Computed values

Within DFT (r2SCAN), AuAgSn3 in C2 is found to have a near-Fermi-level density of states (DOS, window half-width ≈ 0.2 eV) of 0.353 states/eV per atom.
TiCu in R-3m was studied in EAM (force field) (remark: doubtful: it relaxed to a cell whose proportions differ from the given one's by over 8%), where its G_Hill equals 29.03 GPa, its Hill Young's modulus EH equals 78.65 GPa, its relative energy E_rel (reference: P-6m2 structure) equals 7.71 meV/atom, its polycrystalline Poisson's ratio ν (Hill average) equals 0.355, its longitudinal sound speed in the polycrystalline material equals 4.577 km s⁻¹ and its S-wave velocity of the polycrystalline material equals 2.171 km s⁻¹. As measured, TiCu (amorphous) has a Young's modulus of 98.6 GPa and a Poisson's ratio of 0.36 (293 K).
Mo2S3Te in Imm2 was studied in DFT (LDA), where its computed lowest direct band-gap energy E_dir equals 0.683 eV.
A 2D sheet of TlGaS2 (on the lattice of TlGaSe2) was studied in DFT-PBEsol (remark: doubtful), where its electron affinity χ equals 4.99 eV.
A sheet of GeSe2 (+1.6% biaxial strain in its plane) was studied in DFT-PBEsol, where its softest optical mode frequency at q = 0 (negative if unstable) equals 95.17 cm^-1.
Within DFT-PBEsol, Ga2PSb in Pmm2 is found to have a ΔE relative to the P-4m2 ordered structure (33% unlike pairs) of -0.043 meV/atom.
Within HSE06@PBE, GaIn2BP4 in Pm (+3% shear strain between [010] and [001]) is found to have a computed band gap Eg of 0.80 eV.
Al3As2Sb in Imm2 (-2% biaxial strain in the (001) plane) was studied in DFT-PBEsol (remark: without LO-TO splitting), where its highest Γ-point phonon frequency equals 359 cm^-1.
Within DFT-PBEsol, Mg2Mn3AlSe8 in R-3m (+1% biaxial strain in the (11-20) plane) is found to have a near-Fermi-level density of states (DOS, window half-width ≈ 0.4 eV) of 0.393 states/eV per atom, a spin polarisation of the electronic states near the Fermi level of 54.04 %, a maximum site-projected spin moment of 3.721 μB, an E(ε) − E(0) of 1.258 meV/atom and an avg. in-plane stress (+ = tension) of 0.975 GPa.
Pb2HfTiO6 in P4/mmm was studied in MACE-MPA-0 (machine-learned potential), where its softest optical mode frequency at q = 0 (negative if unstable) equals -200.7 cm^-1.
NbFe6Pb6 in P6/mmm was studied in vdW-DF-cx, where its near-Fermi-level density of states (DOS, window half-width ≈ 0.4 eV) equals 0.817 states/eV per atom, its spin polarisation of the electronic states near the Fermi level equals -38.42 % and its maximum site-projected spin moment equals 2.444 μB.
Within GLLB-SC, WMoTe4 in Cm (at 4 GPa) is found to have a computed lowest direct band-gap energy E_dir of 1.141 eV.
Hf2AgCd in P4mm was studied in DFT-PBE, where its unit-cell edge length a equals 3.200 Å, its lattice constant c equals 8.159 Å, its density equals 11.47 g/cm3, its mean distance to the closest neighbouring atom equals 2.988 Å, its shortest Ag nearest-neighbour distance equals 2.942 Å and its longest Ag bond length in the first coordination shell equals 3.200 Å.
Within DFT-PBEsol, Pt2Co2GeSi3 in Pm (+1.2% biaxial strain in the (001) plane) is found to have a cell volume per atom of 13.7 A^3/atom.
IrPt2PdSi4 in Pm (-1% biaxial strain in the (001) plane) was studied in DFT (r2SCAN), where its cell volume per atom equals 14.6 A^3/atom.
CdMnTe2 in P3m1 (on the lattice of CdZnTe2) was studied in DFT-PBEsol, where its net magnetic moment μ equals 1.25 μ_B/atom.